DFT results

Calculations on the reaction La-O-H* + SiH3(NiPr2) → La-O-SiH3* + HNiPr2 (next cycle's ligand exchange; following O-H* + LaCp3 → O-La(C5H5)2* + CpH and then O-La(C5H5)2* + H2O → O-La(C5H5)(OH)* + CpH and then O-La(C5H5)(OH)* + H2O → O-La(OH)2* + CpH; the grafted La is bonded to two O and two OH of the surface) on OH-terminated α-cristobalite SiO2(101) with 4.9 OH nm⁻² as single silanols (1.63 nm² cell) with r²SCAN+rVV10 (remark: the reference surface relaxed to a lower form; the starting fragment isn't quite the equation's) yield a slab HOMO energy vs. vacuum before reaction of -7.19 eV, a vacuum-referenced LUMO level of the slab prior to the reaction of -1.41 eV, an energy of the slab's highest occupied state with respect to vacuum after reaction and desorption of any gaseous byproduct of -7.40 eV and a position of the reacted slab's lowest empty electronic state relative to E_vac after release of any product gas of -1.62 eV.
With r²SCAN+rVV10, we obtain for the etch step (*Ge)3GeH + Br2(g) → (*Ge)2GeHBr + *GeBr (Br2 breaking the Ge-Ge back bond) on slab of Ge(111) whose top-layer atoms are each capped with one H (1.25 nm² cell) (remark: its k-points omit Γ, so the gap may be too wide) a slab HOMO energy vs. vacuum before the reaction step of -4.69 eV and an E_LUMO − E_vac of the slab before reaction of -3.21 eV.